r2SCAN run on LaRh2NiB (space group P2/m), Co substituting for Ni, 1 in 6 finished: density of states within about 0.4 eV of the Fermi energy = 0.232 states/eV per atom
HSE06 run on HfIrRhSn (space group I-4m2, #119), neutral missing tin atom (VSn), 32-atom simulation cell (remark: doubtful) finished: density of states within about 0.4 eV of the Fermi energy = 0.258 states/eV per atom
PBEsol run on RhAg7 (space group Fm-3m, #225), zinc incorporated on the silver sublattice (ZnAg) (next to 12 Ag), x_Zn = 3.57% finished: density of states within about 0.4 eV of the Fermi energy = 0.435 states/eV per atom
HSE06 run on MgCu4Zn3 (space group P4/mmm) finished: density of states within about 0.4 eV of the Fermi energy = 0.219 states/eV per atom
r2SCAN run on Y2IrNi (space group P4/mmm, #123), neutral iridium-on-yttrium antisite (IrY), 32-atom simulation cell finished: density of states within about 0.4 eV of the Fermi energy = 0.636 states/eV per atom
LDA run on Ba4GeP (space group Fddd, #70) finished: density of states within about 0.4 eV of the Fermi energy = 1.021 states/eV per atom
LAK run on C11b Cr2Al (space group I4/mmm, #139) finished: density of states within about 0.4 eV of the Fermi energy = 0.684 states/eV per atom
MS-PBEl run on ordered Ta2.5Nb2.5W (space group C2/m, #12), zirconium incorporated on the tantalum sublattice (ZrTa) (next to 6 Nb, 6 Ta and 2 W), 1/15 substitution finished: density of states within about 0.4 eV of the Fermi energy = 1.154 states/eV per atom
HSE06 run on Mo3Ir2Ni (space group Amm2, #38) finished: density of states within about 0.4 eV of the Fermi energy = 0.646 states/eV per atom
PBEsol run on NbTi5C6 (space group P-3m1, #164), magnesium incorporated on the titanium sublattice (MgTi) (site 1 of 3), 1/20 substitution finished: density of states within about 0.4 eV of the Fermi energy = 0.216 states/eV per atom
r2SCAN run on Ti3Sn (space group Pm-3m), Li substituting for Sn, 1 in 8 finished: density of states within about 0.4 eV of the Fermi energy = 1.306 states/eV per atom
LAK run on RhPd7 (space group Fm-3m) finished: density of states within about 0.4 eV of the Fermi energy = 1.620 states/eV per atom
HSEsol run on Sr5RhAg2 (space group P-1, #2) finished: density of states within about 0.4 eV of the Fermi energy = 0.522 states/eV per atom
SG4 run on Zr5AlSn2 (space group C2/c, #15), neutral tin-on-zirconium antisite (SnZr) (15-fold site), 32-atom simulation cell finished: density of states within about 0.4 eV of the Fermi energy = 0.855 states/eV per atom
HSE12s run on Ta7Mo (space group P-1, #2), neutral molybdenum-on-tantalum antisite (MoTa) (next to 8 Ta), 32-atom simulation cell finished: density of states within about 0.4 eV of the Fermi energy = 0.988 states/eV per atom
HISS run on Sc3Cu6Ga5 (space group C2/m, #12), neutral missing copper atom (VCu) (next to 5 Cu, 4 Ga and 2 Sc), 28-atom simulation cell finished: density of states within about 0.4 eV of the Fermi energy = 0.363 states/eV per atom
PBEsol run on MgNiSn2 (space group Cmmm), Fe substituting for Ni, 1 in 9 finished: density of states within about 0.4 eV of the Fermi energy = 0.420 states/eV per atom, electron spin polarization in an energy window around EF = -10.10 %, net spin magnetic moment per cell = 1.049 μ_B, highest spin magnetic moment among all atomic sites = 1.241 μ_B
r2SCAN run on YCr2O6 (space group P-31m, #162) finished: density of states within about 0.4 eV of the Fermi energy = 0.417 states/eV per atom, electron spin polarization in an energy window around EF = 100 %, highest spin magnetic moment among all atomic sites = 1.580 μ_B
HSE06 run on V2W3N5 (space group Cm, #8) finished: density of states within about 0.4 eV of the Fermi energy = 0.419 states/eV per atom
PBEsol run on SrCuAs (space group P6_3/mmc, #194), tin incorporated on the arsenic sublattice (SnAs), x_Sn = 4.17% finished: density of states within about 0.4 eV of the Fermi energy = 0.129 states/eV per atom
optB88-vdW run on Sc5Si2Sb (space group Fmmm, #69), lutetium incorporated on the scandium sublattice (LuSc) (4-fold site), 1/20 substitution finished: density of states within about 0.4 eV of the Fermi energy = 1.189 states/eV per atom
HSEsol run on Sc2AuAl3 (space group R-3m, #166), neutral aluminum-on-scandium antisite (AlSc), 24-atom simulation cell finished: density of states within about 0.4 eV of the Fermi energy = 0.500 states/eV per atom
OFR2 run on ThPt4Ge12 (space group Im-3), Au substituting for Pt, 1 in 8 finished: density of states within about 0.4 eV of the Fermi energy = 0.425 states/eV per atom
rev-vdW-DF2 run on NbWS4 (space group P2/m) finished: density of states within about 0.4 eV of the Fermi energy = 0.458 states/eV per atom, E_mix (ref. NbS2 and WS2, both R-3m) = 1.485 meV/atom
HSE06 run on ScAgZn2 (space group F-43m) finished: density of states within about 0.4 eV of the Fermi energy = 0.350 states/eV per atom
HSE06 run on Ta2WGe6 (space group C222, #21) finished: density of states within about 0.4 eV of the Fermi energy = 0.234 states/eV per atom
r2SCAN run on L21 MnCo2Sn, cadmium incorporated on the tin sublattice (CdSn), x_Cd = 25% finished: density of states within about 0.4 eV of the Fermi energy = 0.678 states/eV per atom, electron spin polarization in an energy window around EF = -15.73 %, net spin magnetic moment per cell = 20.82 μ_B, highest spin magnetic moment among all atomic sites = 3.278 μ_B
r2SCAN run on PtAgBi6 (space group R-3, #148) (remark: doubtful) finished: density of states within about 0.4 eV of the Fermi energy = 0.454 states/eV per atom
HISS run on Ni2CuAl5 (space group R3m, #160), neutral aluminum-on-nickel antisite (AlNi) (6-fold site), 32-atom simulation cell finished: density of states within about 0.4 eV of the Fermi energy = 0.303 states/eV per atom
mTASK run on Ag3BiS2Se2 (space group P1, #1) finished: density of states within about 0.4 eV of the Fermi energy = 0.487 states/eV per atom
HSE06 run on L12 VPd3, potassium incorporated on the vanadium sublattice (K_V), 1/8 substitution finished: density of states within about 0.4 eV of the Fermi energy = 0.623 states/eV per atom, electron spin polarization in an energy window around EF = 39.32 %, net spin magnetic moment per cell = 12.09 μ_B, highest spin magnetic moment among all atomic sites = 2.120 μ_B
HSE06 run on Ba2Rh5Ge4 (space group Fmmm, #69) finished: density of states within about 0.4 eV of the Fermi energy = 0.343 states/eV per atom